Simulation summary

Formula & Space group & Theory & Net magnetic moment [μB per atom] \\
\hline
Ca2La3Ge5 & P21/c & r2SCAN meta-GGA & 0.00 \\
WSbO5 & C2/c & r²SCAN+rVV10 & 0.00 \\
PdAgGa2 & F-43m & r2SCAN meta-GGA & 0.00 \\
SrFeSi2O6 & P-1 & r²SCAN+U & 0.00 \\
MgHfF6 & Fm-3m & r2SCAN meta-GGA & 0.00 \\
Ba2Fe3IrAs4 & P4/nmm & r2SCAN meta-GGA & 0.00 \\
FrFe2Cl7 & Aea2 & r²SCAN+U & 0.00 \\
Tl2MgSnTe4 & I-42m & r²SCAN+rVV10 & 0.00 \\